Calculated properties

At the r2SCAN+U level, TiGeMoO6 in #163 shows a band gap pressure coefficient of -1.2 meV/GPa, a theoretical band gap volume deformation potential of 0.27 eV, a theoretical rate of change of the minimum vertical gap with the natural logarithm of volume of 0.27 eV, a d ln M/d ln V of 0.44 and a bulk modulus of 235 GPa.
At the DFT-r2SCAN level, terbium gallium garnet (Tb3Ga5O12) (remark: 4f levels left out) shows a band gap pressure coefficient of 36.4 meV/GPa, a theoretical band gap volume deformation potential of -6.52 eV, a theoretical rate of change of the minimum vertical gap with the natural logarithm of volume of -6.52 eV and a bulk modulus of 179 GPa.
At the DFT-r2SCAN level, NaB15 in #24 shows a band gap pressure coefficient of -0.4 meV/GPa, a theoretical band gap volume deformation potential of 0.08 eV, a theoretical rate of change of the minimum vertical gap with the natural logarithm of volume of -0.62 eV and a bulk modulus of 201 GPa.
According to r2SCAN+rVV10, Mg2Ga2Se3S2 in #164 has a band gap pressure coefficient of 73.0 meV/GPa, a theoretical band gap volume deformation potential of -2.84 eV, a theoretical rate of change of the minimum vertical gap with the natural logarithm of volume of -2.84 eV and a bulk modulus of 38.8 GPa.
At the r2SCAN+rVV10 level, BaHfSeS2 in #123 shows a band gap pressure coefficient of -20.8 meV/GPa, a theoretical band gap volume deformation potential of 1.63 eV, a theoretical rate of change of the minimum vertical gap with the natural logarithm of volume of 2.68 eV and a bulk modulus of 78.4 GPa.
At the r2SCAN+rVV10 level, MgGaAlSe4 in #82 shows a band gap pressure coefficient of 87.2 meV/GPa, a theoretical band gap volume deformation potential of -3.54 eV, a theoretical rate of change of the minimum vertical gap with the natural logarithm of volume of -3.23 eV and a bulk modulus of 40.6 GPa.
At the r2SCAN+rVV10 level, C12H14N2NiO4 in #15 shows a band gap pressure coefficient of -149 meV/GPa, a theoretical band gap volume deformation potential of 5.17 eV, a theoretical rate of change of the minimum vertical gap with the natural logarithm of volume of 5.12 eV, a d ln M/d ln V of -0.01 and a bulk modulus of 34.8 GPa.
At the DFT-r2SCAN level, Cs2Ca2P6O18·2H2O in P21/c shows a band gap pressure coefficient of 101 meV/GPa, a theoretical band gap volume deformation potential of -3.22 eV, a theoretical rate of change of the minimum vertical gap with the natural logarithm of volume of -3.45 eV and a bulk modulus of 31.7 GPa.
According to DFT-r2SCAN, Ag2PdF5 in #15 has a band gap pressure coefficient of -25.6 meV/GPa, a theoretical band gap volume deformation potential of 1.41 eV, a theoretical rate of change of the minimum vertical gap with the natural logarithm of volume of 1.77 eV, a d ln M/d ln V of 1.11 and a bulk modulus of 55.1 GPa.
According to r2SCAN+U, delafossite AgFeO2 in #166 has a band gap pressure coefficient of -6.4 meV/GPa, a theoretical band gap volume deformation potential of 0.92 eV, a d ln M/d ln V of 0.06 and a bulk modulus of 143 GPa.
At the r2SCAN+U level, TlCoF5 in C2/c shows a band gap pressure coefficient of 3.0 meV/GPa, a theoretical band gap volume deformation potential of -0.25 eV, a theoretical rate of change of the minimum vertical gap with the natural logarithm of volume of -0.25 eV, a d ln M/d ln V of 0.04 and a bulk modulus of 81.2 GPa.
At the DFT-r2SCAN level, ZnAl2Se2S2 in Pm shows a band gap pressure coefficient of 124 meV/GPa, a theoretical band gap volume deformation potential of -5.35 eV, a theoretical rate of change of the minimum vertical gap with the natural logarithm of volume of -5.31 eV and a bulk modulus of 43.3 GPa.